We ran r2SCAN molecular dynamics on one impact of a neutral 5 eV H atom on (100) surface of silicon, initially bare with p(2×2) buckled dimers, after addition of 10.2 chlorine atoms per square nanometer (incident along the normal, aimed at a point 0.1 Å from the highest Si atom, on a line that passes 1.85 Å from Cl 1.0 Å above the top and 0.10 Å from Si at the top, slab at 0 K, depths below the host's highest atom, negative above it) (remark: one trajectory, not a mean) and found that its projectile KE after 0.3 fs is 5.03 eV, its projectile KE after 2.3 fs is 4.96 eV, its projectile KE after 4.4 fs is 4.64 eV, its projectile KE after 6.6 fs is 3.92 eV, its projectile KE after 8.9 fs is 0.18 eV and its projectile KE after 10.6 fs is 2.62 eV.